First-principles data

r²SCAN0 predicts that LaLu$_2$TaO$_7$ [Cmcm] ((001) plane strained biaxially by -0.75%) has a calculated band gap of 6.22 eV.

DFT (PBEsol) predicts that Na$_2$LuScTe$_4$ [P2/m] has a hole mass (harmonic mean over directions) of 0.269 m_e, a shear modulus (Hill average) of 20.72 GPa, a Young's modulus (Hill average) of 51.68 GPa, a Poisson's ratio (Hill average) of 0.247 and a longitudinal speed of sound in a polycrystal of 3.329 km/s.

vdW-DF-cx predicts that HgZn$_4$S$_3$Se$_2$ [Imm2] ((100) plane strained biaxially by -2.4%) has a calculated smallest direct gap of 1.094 eV.

HSE06 hybrid DFT gives Ta2MnFeIr2Al2 [P-4m2] a volume of 14.1 Å³/atom.

PET-OMat-S (machine-learned potential) gives RuIr [Pmma] a formation energy of -0.05 eV/atom.

HSE12+SOC predicts that PtInPb [P4/nmm] (keeping the PtAlIn lattice) has a density of states within about 0.2 eV of the Fermi level of 0.239 states/eV per atom.

optB88-vdW gives HfMoSe4 [P-3m1] a volume of 23.7 Å³/atom.

SevenNet-0 (machine-learned potential) predicts that Sr$_2$Cu$_2$BiSb [P-4m2] (remark: without LO-TO splitting) has a highest zone-center phonon frequency of 124 cm-1.

revTPSS predicts that MoSe$_2$ [P-6m2] (1.5 GPa) has a hole mass (harmonic mean over directions) of 1.271 m_e and a median energy of the optical transitions of 3.849 eV. Measurements on MoSe2 (phase not stated) find a hole mass of 0.67 m_e (monolayer, spin-resolved, lighter of two spin-split valence bands).

HSE06+D3 gives InGaAlTe$_3$ [Cm] a shortest distance from Te to its first shell of neighbours of 2.634 Å and a longest distance from Te to its first shell of neighbours of 2.845 Å.

BEEF-vdW predicts that Ir2Co5Ni3 [P3m1] has a net magnetic moment of 1.14 μB/atom.

rev-vdW-DF2 gives AgC6F5 [Cmcm] (+1.12% shear strain between [001] and [100]) a hole mass (harmonic mean over directions) of 0.972 m_e, an energy relative to the unstrained cell of 0.026 meV/atom and a shear stress of 0.039 GPa.